1. an O vacancy near the interface of GeO2 on Ge(110), 4.4 Å into the amorphous GeO2 from interface 1, at a site bonded to 2 Ge: HSE06 (remark: one site in one model; one charge is only metastable; this method missed its lab check) transition level above valence band of amorphous GeO2 (+1/0) 2.13 eV, transition level below conduction band of amorphous GeO2 (+1/0) 3.06 eV